Compound & System & Functional & Remark & Fraction of the band's vibrational character from the assigned motion [%] \\
\hline
(101)-oriented alpha-cristobalite SiO₂ with 4.9 Q3 Si-OH surface sites per nm² & band of the bend of OH bonded to Si (mixed with the Si-O stretch of OH bonded to Si; the lower in wavenumber of 2 such; one mode per cell) at the reacting site after the step Hf-O-H* + SiCl4 → Hf-O-SiCl3* + HCl (earlier: HfCl4 binds at O-H and loses Cl as HCl, then H2O replaces the grafted group's Cl with OH, releasing HCl (three times)), lateral cell size 1.6 nm² & r2SCAN+rVV10 & the product may have lower forms & 51 \\
H-passivated Si(111) surface with one H bonded to each top-layer Si & band of the rock of CH3 bonded to N (mixed with the rock of CH3 bonded to C; the higher in wavenumber of 2 such; 3 modes per cell) at the reacting site after the step Si-H* + Hf(NEtMe)4 → Si-Hf(NEtMe)3* + HNEtMe, lateral cell size 1.2 nm² & r2SCAN+rVV10 & the product may have lower forms & 35 \\
β-Si3N4(0001) with 6.0 NH2 and 6.0 NH per nm² & band of the rock of CH3 bonded to Si (the 3rd highest in wavenumber of 3 such; 2 modes per cell) at the reacting site after the step N-H* + SiMe3Cl → N-SiMe2Cl* + CH4, 1.5 nm² cell & r2SCAN+rVV10 & the product may have lower forms & 41 \\
(NH₂ + H)/AlN(101̄0) at full coverage (one NH₂ atop each surface Al, one H atop each surface N) & band of the scissor of NH2 bonded to Al and Hf (mixed with the scissor of NH2 bonded to Al; one mode per cell) at the reacting site after the step N-H* + HfCl4 → N-HfCl3* + HCl, lateral cell size 0.9 nm² & r2SCAN+rVV10 & noisy force constants; the product may have lower forms & 55 \\
OH-covered monoclinic HfO₂(1̄11) (2.3 terminal OH nm⁻², 2.3 bridging OH nm⁻²) & band of the Hf-Cl stretch of Cl bonded to Hf (mixed with the skeletal bend at Hf bonded to three Cl and three O; skeletal bend at Hf bonded to Cl and six O; one mode per cell) at the reacting site before the step O-H* + O-HfCl3* → (O)2HfCl2* + HCl (earlier: HfCl4 binds at O-H and loses Cl as HCl), lateral cell size 1.3 nm² & r2SCAN+rVV10 & less sure, as it couples to atoms that were held & 43 \\
α-Al₂O₃(0001) (hydroxylated, bridging OH: 15.3 nm⁻²) & band of the rock of CH3 bonded to N (mixed with the bend of OH bonded to two Al; the 2nd highest in wavenumber of 3 such; 2 modes per cell) at the reacting site after the step O-H* + SiMe2(NMe2)2 → O-SiMe2(NMe2)* + HNMe2, lateral cell size 1.4 nm² & r2SCAN+rVV10 & the product may have lower forms & 54 \\